Calculated properties

[HSE06 on r²SCAN geometries] amorphous InGaZnO4, O atom (bonded to 1 In, 1 Ga and 2 Zn; 3.21 Å from the defect) at an O vacancy holding one H (charge -1; as H on metal; the missing O was bonded to 1 In and 2 Ga; nearest metals Ga at 1.5 Å, Zn at 1.6 Å, Zn at 2.3 Å, Ga at 2.5 Å and Ga at 3.0 Å) (remark: such values missed their lab check; a learned potential made the glass; metals trap two of the electrons, and in HSE06 such forms are almost never as stable as charge +1): NQCC C_Q for ¹⁷O = -1.78 MHz